Calculated properties

1. Ni4SiGeO8 in F-43m: PBE mean electron effective mass 0.86 electron masses
2. Sn2PbGeSi4O16 in Cm, No. 8: PBE mean electron effective mass 0.31 electron masses
3. SnGeSi2O8 in Immm, No. 71: WC mean electron effective mass 0.31 electron masses
4. Rb4PdPtC4 in C2/m: PBE (remark: doubtful) mean electron effective mass 0.38 electron masses
5. WMoTe4 in Pmma, No. 51: rev-vdW-DF2 (remark: doubtful) mean electron effective mass 0.47 electron masses
6. Sn4Se7S in P3m1, No. 156: rVV10 (remark: doubtful: the gap is so narrow that the bands may be inverted) mean electron effective mass 0.27 electron masses
7. Ba3SrF8 in Pm-3m, No. 221: PBEsol mean electron effective mass 0.63 electron masses
8. MoWO4Cl4 in Pm, No. 6: rev-vdW-DF2 (remark: doubtful) mean electron effective mass 0.99 electron masses